{"formula": "tetragonal Ni9Ge2S2", "sg": "I-4m2, tetragonal", "xc": "r²SCAN", "mean Ni Bader volume [Å³]": 10.8, "mean Ge Bader volume [Å³]": 12.5, "mean S Bader volume [Å³]": 16.8}
{"formula": "monoclinic ordered CaAuIn1.5Al0.5", "sg": "Cm, monoclinic", "xc": "r²SCAN", "mean Ca Bader volume [Å³]": 14.4, "mean Au Bader volume [Å³]": 30.6, "mean In Bader volume [Å³]": 25.8, "mean Al Bader volume [Å³]": 13.6}
{"formula": "monoclinic Pu2CaTl3Te6", "sg": "C2/m, monoclinic", "xc": "r²SCAN+rVV10", "mean Tl Bader volume [Å³]": 32.1, "mean Ca Bader volume [Å³]": 15.0, "mean Pu Bader volume [Å³]": 22.8, "mean Te Bader volume [Å³]": 43.7}
{"formula": "monoclinic Ti3Ba2O8", "sg": "C2/m, monoclinic", "xc": "r²SCAN", "mean Ba Bader volume [Å³]": 25.0, "mean Ti Bader volume [Å³]": 7.0, "mean O Bader volume [Å³]": 14.6}
{"formula": "Ca2Ni3CuSi4", "sg": "P-4m2", "xc": "r²SCAN", "mean Ca Bader volume [Å³]": 12.4, "mean Ni Bader volume [Å³]": 15.6, "mean Cu Bader volume [Å³]": 14.5, "mean Si Bader volume [Å³]": 16.4}
{"formula": "triclinic CuSeO4", "sg": "P-1, triclinic", "xc": "r²SCAN+U", "mean Cu Bader volume [Å³]": 12.2, "mean Se Bader volume [Å³]": 8.0, "mean O Bader volume [Å³]": 15.3}
{"formula": "hexagonal NiBa2", "sg": "P63mc, hexagonal", "xc": "r²SCAN+rVV10", "mean Ba Bader volume [Å³]": 44.5, "mean Ni Bader volume [Å³]": 35.6}
{"formula": "orthorhombic Ni2Y6Te", "sg": "Immm, orthorhombic", "xc": "r²SCAN", "mean Y Bader volume [Å³]": 22.6, "mean Ni Bader volume [Å³]": 28.4, "mean Te Bader volume [Å³]": 43.3}